DFT results

r2SCAN+rVV10 run on monoclinic TaSb₂(001) deposited on paraelectric BaAl₂O₄(0001) finished: smallest cross-interface atomic separation = 2.19 Å, dipole-induced potential shift at the interface = 0.947 eV
r2SCAN+rVV10 run on cubic CoSi₂(111) deposited on hexagonal Hf₂S(101̄0), lattice match 4 finished: W_sep = 2.41 J/m^2, smallest cross-interface atomic separation = 2.21 Å, work function of the film minus that of the substrate = 0.864 eV